First-principles data

- MoP (space group P-6m2), Re interstitial migration: r2SCAN meta-GGA q_Bader(Re) at the transition state 0.14 e, magnetic moment of Re at the transition state 0 Bohr magnetons, relaxation volume at the saddle point 26.6 Å³, shortest Re–P separation in the transition-state geometry 2.21 angstrom, shortest Re–Mo separation in the transition-state geometry 2.24 angstrom